DFT results

HSE06 ΔSCF on r2SCAN+rVV10 geometries gives a surface Hf atom (bonded to 7 O; 1.6 Å below the adsorbate-free surface's top heavy atom) beside reacted HF (split into F (on Hf) and H (on O)) on HfO2(-111) (monoclinic, hydroxylated, 2.3 terminal OH nm⁻² + 2.3 bridging OH nm⁻²) (adsorbate coverage of 0.76 per nm²) (remark: its lab check passed, but had no case like this; its calibration, in a metal, may not carry over; other products may be lower; less sure for a transition metal in a compound) a core-level Hf 4f7/2 binding energy (from the vacuum level of the adsorbate-free surface, calibrated to one measured line) of 21.63 eV.